First-principles data

With DD-PBE0 on HSE06 geometries, we obtain for F on O's site next to interstitial H in theta-Al2O3 in C2/m (charge -1, spin 1/2, on the O site with 3 Al at a mean 1.83 Å, about C1 symmetry, nucleus: O with 3 Al at 1.76 to 1.79 Å, 1.76 Å from the atom with the most spin) (remark: this charge is never the stable one) a ¹⁷O hyperfine coupling (Axx + Ayy + Azz)/3 of -143 MHz, an A_dip(¹⁷O) (A∥ = A_iso + 2A_dip) of -10.9 MHz, a ¹⁷O quadrupolar coupling constant CQ of 2.86 MHz and a spin density integrated over the atom's Voronoi cell of 0.081 electrons.
Calculations on a pair made of a C atom occupying an O lattice site and a Mg atom occupying a Hf lattice site in HfZrO₄ (hafnium zirconate) in Pc, No. 7 (polar orthorhombic phase, Hf and Zr in alternate (001) planes, charge -1, spin 1/2, on the O site with 2 Hf and 1 Zr at a mean 2.11 Å, about C1 symmetry, nucleus: C with 1 O at 1.40 Å, 1 Hf at 2.21 Å, 2 Zr at 2.31 to 2.54 Å and 1 Mg at 2.33 Å, part of the defect and with the most spin) with r²SCAN on HSE06 geometries (remark: in a test radical the isotropic part was over 25% off the all-electron value) yield a carbon-13 contact hyperfine coupling of 103 MHz and a dipolar part of the ¹³C hyperfine interaction, (A∥ − A_iso)/2 of 60.9 MHz.